Computed values

Task: estimate the r2SCAN result for Cᵢ migration in dititanium nitride (space group P4₂/mnm, no. 136) (in its equilibrium configuration C kicks out a host N atom and occupies its site) (remark: not checked against measurements; the lowest interstitial has a host atom off its site, which may take a high barrier to reach; in the undisturbed crystal it would dissolve less, bind to vacancies much more strongly and perhaps move faster; reaching this path from the most stable site may cost more).
Answer: [001] migration barrier ΔE_mig without zero-point vibrational energy (ZPVE) 0.83 eV and energy barrier to diffusion along [001] with zero-point correction 0.81 eV